A neutral vacancy on the Se sublattice (V_Se) (next to 3 Ta) in hexagonal TaWSe4 (P-6m2) (24-atom supercell) was studied in PBE+D3(BJ), where its average nearest-neighbor outward relaxation at the defect site equals -0.109 Å and its maximum atomic displacement in the host lattice equals 0.138 Å. Within r²SCAN+D3(BJ), a neutral Zr vacancy in HfZrS2Te2 (Pm) (24-atom cell) is found to have an average nearest-neighbor outward relaxation at the defect site of 0.052 Å and a maximum atomic displacement in the host lattice of 0.188 Å. Within DFT (PBE), a neutral vacancy on the La sublattice (V_La) in CsCl-type LaHg (Pm-3m) (32-atom supercell) is found to have an average nearest-neighbor outward relaxation at the defect site of 0.040 Å and a maximum atomic displacement in the host lattice of 0.164 Å. A neutral N vacancy (next to 3 Ge and 1 Sn) in SnGe4SiN8 (C2/m) (28-atom cell) was studied in DFT (PBE), where its average nearest-neighbor outward relaxation at the defect site equals -0.026 Å and its maximum atomic displacement in the host lattice equals 0.341 Å. A neutral Sc-on-Y antisite defect (Sc_Y) in monoclinic Y2Sc3N5 (C2/m) (30-atom supercell) was studied in DFT (PBE), where its average nearest-neighbor outward relaxation at the defect site equals -0.066 Å and its maximum atomic displacement in the host lattice equals 0.068 Å. A neutral Zn-on-Mg antisite (site 1 of 2) in MgCdZnO3 (P3m1) (36-atom cell) was studied in DFT (PBEsol), where its average nearest-neighbor outward relaxation at the defect site equals 0.010 Å and its maximum atomic displacement in the host lattice equals 0.028 Å. A neutral As vacancy in CuPt-ordered Ga2AsSb (R3m) (28-atom cell) was studied in r2SCAN meta-GGA, where its average nearest-neighbor outward relaxation at the defect site equals -0.656 Å and its maximum atomic displacement in the host lattice equals 2.509 Å. A neutral F vacancy in Tl2SiF6 (Fm-3m) (36-atom cell) was studied in DFT (PBEsol), where its average nearest-neighbor outward relaxation at the defect site equals 0.104 Å and its maximum atomic displacement in the host lattice equals 0.104 Å.